Calculated properties

Calculations on a primary knock-on oxygen atom in hafnium(IV) oxide (m-phase (baddeleyite), a < b < c, β = 99°, 3 hafnium neighbours, supercell of 192 atoms at 0 K, launched along [1 -0.98 0.34], 17° from pointing at a bonded neighbour, closest approach of the path line 0.6 Å to the Hf atom 2.0 Å ahead) with r2SCAN molecular dynamics (remark: this method missed its lab check in oxides; the pseudopotentials are a few % off in the closest collision) yield a threshold displacement energy (for any lasting damage) of 41.0 eV and a threshold displacement energy (for a Frenkel pair, not necessarily of the struck atom) of 41.0 eV.

With r2SCAN molecular dynamics, we obtain for a primary knock-on nitrogen atom in boron nitride in #216 (PKA bonded to 4 B, 184-atom supercell, 0 K, recoil along [0.32 -0.48 1], 26° from the direction to a bonded neighbor, impact parameter 0.6 Å relative to the N atom 4.4 Å ahead) (remark: not checked against measurements) a threshold displacement energy (for any lasting damage) of 53.8 eV and a threshold displacement energy (for a Frenkel pair, not necessarily of the struck atom) of 53.8 eV.

Calculations on a primary knock-on arsenic atom in aluminium arsenide in #216 (PKA bonded to 4 Al, 144-atom supercell, T = 0 K, recoil about 3° off [100] and 52° from the direction to a bonded neighbor, impact parameter 1.9 Å with the Al atom 4.3 Å ahead) with r2SCAN molecular dynamics (remark: not checked against measurements; an atom ends near the limit at which its site counts as vacant) yield a threshold displacement energy (for a Frenkel pair, not necessarily of the struck atom) of 13.7 eV.

Calculations on a primary knock-on tellurium atom in diantimony tritelluride (tetradymite, 6 Sb neighbours, 140 atoms, 0 K, r2SCAN+rVV10 lattice, kick ~3° from a bond line, directed toward the bonded atom, 3° off the nearest bond, θ = 132° from c, impact parameter 0.2 Å at the Sb atom 3.2 Å downstream) with r2SCAN molecular dynamics (remark: not checked against measurements) yield a threshold displacement energy (for any lasting damage) of 8.69 eV.